Simulation summary

formula & symmetry & functional & remark & mixing enthalpy with respect to P6̄ Sn₃Ge₃N₈ and P6̄ Sn₃Ge₃P₈ [meV atom⁻¹] \\
\hline
Sn₃Ge₃P₅N₃ & P6̄, No. 174 & DFT-r2SCAN & doubtful: the cell and its end members may not have kept one structure & 299.3 \\